- gaseous Sb(NHMe)3, name: tris(methylamido)antimony: ωB97M-V//ωB97X-D3(BJ) (remark: not checked against measurements; the ion is at best metastable) EA_ad -0.39 eV, vertical detachment energy (VDE) of the anion 0.86 eV
- gaseous P(NEt2)2, name: bis(diethylamido)phosphorus: ωB97M-V//ωB97X-D3(BJ) (remark: not checked against measurements) EA_ad 0.60 eV
- gaseous Ni(CO)3(NCMe), name: (acetonitrile)tricarbonylnickel: ωB97M-V//ωB97X-D3(BJ) (remark: not checked against measurements; the double hybrid and the other functionals disagree; the ion may have a lower form) adiabatic electron affinity (anion is a weakly bound complex of fragments) 0.80 eV
- gaseous Ru(CO)2(NCMe), name: (acetonitrile)dicarbonylruthenium: ωB97M-V//ωB97X-D3(BJ) (remark: not checked against measurements) EA_ad 1.29 eV
- gaseous ZrH, name: zirconium monohydride: r²SCAN-D4//ωB97X-D3(BJ) (remark: a ground state's spin is unsure) EA_ad 0.61 eV
- gaseous MnO2Cl, name: chlorodioxomanganese: B2GP-PLYP-D3(BJ)//ωB97X-D3(BJ) (remark: not checked against measurements; the double hybrid and the other functionals disagree; a ground state's spin is unsure; spin-contaminated; this method's vertical and adiabatic electronic energies are in an impossible order, so at least one is poor) EA_ad 1.99 eV
- gaseous MgCp(iPr), name: (cyclopentadienyl)(isopropyl)magnesium: PBE0-D3(BJ)//ωB97X-D3(BJ) (remark: not checked against measurements; the ion is at best metastable) EA_ad 0.05 eV, vertical detachment energy (VDE) of the anion 0.50 eV
- gaseous HfH3, name: hafnium trihydride: PBE0-D3(BJ)//ωB97X-D3(BJ) (remark: a ground state's spin is unsure) EA_ad 0.51 eV
- gaseous AgCl, name: silver monochloride: r²SCAN-D4//ωB97X-D3(BJ) EA_ad 1.66 eV
- gaseous Ta(CH2SiMe3)Cl3, name: trichloro(trimethylsilylmethyl)tantalum: ωB97M-V//ωB97X-D3(BJ) (remark: not checked against measurements; a ground state's spin is unsure) EA_ad 1.52 eV
- gaseous HfH, name: hafnium monohydride: r²SCAN-D4//ωB97X-D3(BJ) EA_ad 0.51 eV
- gaseous Mo(iPrCp)2, name: bis(isopropylcyclopentadienyl)molybdenum: B2GP-PLYP-D3(BJ)//ωB97X-D3(BJ) (remark: this method's mean absolute error is over its lab check's limit) EA_ad 0.80 eV
- gaseous AlH(AsH3), name: (arsine)hydridoaluminium: B2GP-PLYP-D3(BJ)//ωB97X-D3(BJ) (remark: not checked against measurements; the neutral has a lower form; this method's vertical and adiabatic electronic energies are in an impossible order, so at least one is poor) adiabatic electron affinity (rearranged anion) 2.14 eV
- gaseous BMePh, name: methyl(phenyl)boron: ωB97M-V//ωB97X-D3(BJ) (remark: not checked against measurements; a ground state's spin is unsure) EA_ad 0.48 eV
- gaseous Hf(iPr)(NMe2)2, name: bis(dimethylamido)(isopropyl)hafnium: ωB97M-V//ωB97X-D3(BJ) (remark: not checked against measurements) EA_ad 0.20 eV
- gaseous WI6, name: tungsten hexaiodide: r²SCAN-D4//ωB97X-D3(BJ) (remark: not checked against measurements; the neutral has a lower form; this method's vertical and adiabatic electronic energies are in an impossible order, so at least one is poor) EA_ad 3.95 eV
- gaseous TaOBr, name: bromooxotantalum: r²SCAN-D4//ωB97X-D3(BJ) (remark: not checked against measurements; a ground state's spin is unsure; lacks much of the ion's spin-orbit lowering) EA_ad 1.77 eV